According to MS2, a Cd substitutional on Pd in tetragonal Pd$_{2}$Si (I4/mmm, No. 139) (biaxial ε$_{∥}$ = +1.5% on (001), doping level 1/16) (remark: doubtful: it includes the strain energy of another functional's geometry) has an energy of substitution of 2.16 eV.